When the reaction Ni(tmeda)* → Ni* + tmeda* on Si-terminated NiSi2(111) precovered with 15.6 Ni per nm² (1.15 nm² cell, tmeda: tetramethylethylenediamine) is calculated with rev-vdW-DF2 (remark: the barrier may be too high, as the path starts above the reactants' lowest state; the saddle has no imaginary mode on a rigid slab; the program warned about an electronic state), the Ni–C distance in the transition state, breaking bond is 2.30 Å, the net adsorbate charge at the transition state from Bader analysis is -0.02 e and the zero-point energy correction to the forward activation energy is -0.02 eV.